First-principles data

At the DFT (LDA) level, Pd substituting for Ge in thortveitite-type Sc2Ge2O7 in C2/m (1 in 6) (remark: doubtful: it includes the strain energy of another functional's geometry) shows a substitution energy of 5.55 eV.